{"formula": "CsRbCaF₄", "sg": "I4mm, No. 107", "xc": "HSE06", "computed smallest direct gap [eV]": 8.172}
{"formula": "Ga3AlN4", "sg": "I-42m", "case": "-1.2% biaxial strain in the (001) plane", "xc": "GFN1-xTB (tight binding)", "strain energy per atom [meV per atom]": 1.718, "mean in-plane stress (negative in compression) [GPa]": -1.827}
{"formula": "NiLuZn", "sg": "P6̄2m, No. 189", "xc": "HSE06", "volume per atom [A^3/atom]": 17.3}
{"formula": "NbVIr2O8", "sg": "Immm", "xc": "GGA-PBEsol", "enthalpy of formation [eV atom⁻¹]": -1.71}